DFT results

Task: estimate the DFT (r2SCAN) result for monoclinic Ca3La2Au2 (space group #12).
Answer: V/N 32.2 A^3/atom

Task: estimate the r2SCAN+rVV10 result for monoclinic Na2CdUTe4 (space group #10).
Answer: V/N 30.9 A^3/atom